First-principles data

We ran r²SCAN on Al on Ge's site next to interstitial F in diamond-cubic Ge (space group Fd-3m) (at the measured lattice, charge -2, atom: Ge with 3 Ge at 2.41 to 2.47 Å, 1 Al at 2.45 Å and 1 F at 2.81 Å, 2.4 Å from the defect) and found that its QTAIM atomic charge of Ge in the ground state is -0.41 e and its Ge Bader charge variation ΔQ with respect to the perfect lattice is -0.41 e.

We ran r²SCAN on B on Ge's site in alpha-quartz GeO2 (space group P3121) (charge -1, atom: Ge with 4 O at 1.72 to 1.78 Å, 2.9 Å from the defect) and found that its QTAIM atomic charge of Ge in the ground state is 2.51 e and its Ge Bader charge variation ΔQ with respect to the perfect lattice is -0.01 e.

We ran r²SCAN on r²SCAN+rVV10 geometries on a surface Ge atom (bonded to 3 Si, and to Al of the adsorbate; 0.3 Å below the adsorbate-free surface's top heavy atom) beside reacted AlEt3 (split into C4H10Al (on Ge) and C2H5 (on Si)) on clean Si0.5Ge0.5(100)-p(2×2) with buckled dimers (0.82 nm⁻² coverage) (remark: one random arrangement of the alloy; other products may be lower) and found that its Q_Bader of Ge (ground state) is -0.77 e and its Ge Bader charge (core-hole state, incl. hole charge) is -1.23 e.